First-principles data

- monoclinic hafnium oxide, S_O-La_Hf associate, defect charge +1, O site with CN = 3, host d(O–Hf) = 2.04–2.14 Å: r2SCAN meta-GGA (remark: such values missed their lab check, which had only other elements; the frozen core may make Hf's shifts 10 to 20% too large) initial-state Hf 4f core-level binding-energy shift relative to the perfect crystal (single atom 2.6 Å from the defect center, lower value of the 2 inequivalent sites at that distance) 0.21 eV, Hf 4f BE shift vs. defect-free bulk in the initial-state approximation (single atom 2.6 Å from the defect centre, higher-valued of 2 environments at this distance) 0.38 eV, initial-state Hf 4f core-level binding energy shift relative to the pristine crystal for an atom 3.9 Å from the defect center 0.37 eV, initial-state Hf 4f core-level binding energy shift relative to the pristine crystal for an atom 4.3 Å from the defect center 0.39 eV